At the optB88-vdW//rev-vdW-DF2 level, the reaction NH2* → NH* + H* on Mo(321) (remark: the same calculation in rev-vdW-DF2 missed its lab check) shows a transition-state energy relative to the adsorbed reactant of 1.11 eV.
At the ωB97M-V//r2SCAN+rVV10 level, the reaction N-H* + SiH3(NSi2H6) → N-SiH3* + disilazane on amorphous Si3N4 with surface densities of 4.3 NH2 and 4.3 NH per nm² (cell footprint 1.16 nm²) (remark: not checked against measurements; its edge-sharing tetrahedra may be unusually reactive; one patch of a glass that a learned potential made; the slab has a lower form) shows a ΔE, separated reactants → adsorbed products of -0.82 eV, a net reaction energy with reactants and products at infinite separation of -0.28 eV and a by-product desorption energy of 0.54 eV.
According to HSE06 on r2SCAN geometries, substitutional In on the Al site at a pure-edge threading dislocation (b = a) in hexagonal AlN (P63mc) (Burgers vector 1/3⟨11-20⟩, line along [0001], glide plane (1-100), core structure: 4 ring, one defect per 10.0 Å of line) (remark: the same calculation in r2SCAN missed its lab check in Si; the clean core has a lower form, which was corrected for) has a defect–dislocation interaction energy at defect charge q = 0, with attraction counted as positive of 1.80 eV.
At the r²SCAN level, a Zn atom (bonded to 5 O; 2.87 Å from the defect) at an O vacancy holding two H (charge 0; as two H on metals; the missing O was bonded to 2 Ga and 1 Zn; nearest metals Zn at 1.8 Å, Ga at 2.0 Å, Ga at 2.2 Å, In at 3.6 Å and Zn at 3.7 Å) in a-InGaZnO4 model prepared by cooling at 270 K/ps (remark: not checked against measurements; a learned potential made the glass; includes a lasting rearrangement of the glass; with the core hole its sign may differ) shows an initial-state contribution to the Zn 1s binding energy shift from the average over Zn atoms in the defect-free film of 0.11 eV and an initial-state ΔBE(Zn 1s) vs. the same atom without the defect of 0.03 eV.
At the HSE06 + one-dimensional multiphonon theory level, Sn on Si's site next to interstitial Si in diamond cubic Si (Fd-3m) (net spin 1 μB at charge +1 and 0 μB at charge 0, in a metastable form at charge +1) (remark: one charge is never the lowest (negative U); it has rearranged away from the named sites; the pair isn't bound at some charges; one vibration describes it poorly; from an extrapolated curve; such values missed their lab check badly, and real capture can be far faster) shows a σp (direct multiphonon, 300 K, q = 0) of 2.2e-15 cm², a σp (direct multiphonon, 150 K, q = 0) of 9.3e-16 cm², a σp (direct multiphonon, 450 K, q = 0) of 3.6e-15 cm², a direct multiphonon hole capture coefficient at 300 K for the defect in charge state 0 of 3.4e-08 cm³/s and a thermal activation energy of σp near 300 K, hole capture by the defect in charge state 0 of 0.03 eV.
According to r2SCAN+rVV10, polar Pca2₁ HfO2 containing Mg on 3.12% of cation sites together with compensating O-site vacancies on 1.56% of O sites ((111) thin film, in-plane biaxial strain +3%, one Hf31MgO63 quasirandom supercell, homogeneous ferroelectric switching along the polar/spacer layer-exchange path) (remark: not checked against measurements; another path to the same state is lower) has a ferroelectric switching barrier of 46.1 meV per formula unit.
At the r2SCAN + T-matrix and Boltzmann transport level, Ge on As's site in zinc-blende InAs (F-43m) (charge -1, no free-carrier scattering, 1e20 defects/cm³) (remark: this method missed its lab check on dopants that give free carriers; the defect's scattering is probably a little low; the change in the bonds probably reaches beyond the atoms calculated; the host's gap nearly or wholly closes in this functional) shows a lattice thermal conductivity at 300 K with a boundary scattering length of 20 nm of 3.17 W/(m K), a lattice thermal conductivity at 300 K with a boundary scattering length of 100 nm of 6.99 W/(m K) and a lattice thermal conductivity at 300 K with a boundary scattering length of 1000 nm of 14.4 W/(m K).
At the LC-ωPBE-D3(BJ)/SMD//B3LYP-D4 level, aqueous acid attack by H3O⁺ on cluster-modeled GeO2 (Ge(OH)3-OGeH3) with hydrolytic Ge-O bond rupture (plus 3 explicit H2O, etchant conc. 1 M, proceeding associatively on a path other than the lowest found) (remark: this method missed its lab check; probably too high, as the hydronium must stay beside the bond) shows an activation free energy at 25 °C (largest rise from the reactants or any earlier minimum) of 59.8 kJ/mol.